Calculated properties

Compound; Symmetry; Functional; Result
Li₂CrNbV₂O₈; C2/c; r2SCAN; "shear modulus 65 GPa; modulus of elasticity 167 GPa"
Li₂Cu₂O₃; P1̄; r2SCAN; V/N 9.6 Å^3/atom
Fr2CsSb; Fm-3m; r2SCAN+rVV10; B_0 13 GPa
LiMn₄Pt₃; Pmmm; r2SCAN; B_0 135 GPa
Li₄O(O₂); Pnma; r2SCAN; "theoretical density 1.99 g/cm^3; E_compound − E_competing phases 81 meV per atom; cohesive energy per atom 3.76 eV atom⁻¹"
CaBeMn₃O₈; R3̄m; HSE06; heat of formation -1.91 eV atom⁻¹
Ti₄BeN₂; Cmcm; r2SCAN; net magnetic moment μ 0.00 μB per atom
SrV3In5; Ibca; r2SCAN; "highest magnetic moment on any atom 1.79 Bohr magnetons; J_s 0.01 T; absolute spin polarisation at the Fermi level 0.00 %"
CaSc₂GaZrN₅; P3m1; r2SCAN; B_0 184 GPa
BiAl3Te6; P-31c; r2SCAN+rVV10; net magnetic moment μ 0.00 μB per atom
NiZrF₆; R3̄; r2SCAN+U; "theoretical density 3.82 g/cm^3; E_compound − E_competing phases 19 meV per atom"
W₉Si; P4/mbm; r2SCAN; "theoretical density 17.79 g/cm^3; E_compound − E_competing phases 125 meV per atom; cohesive energy per atom 7.56 eV atom⁻¹; density of states at the Fermi level 0.44 per eV per atom"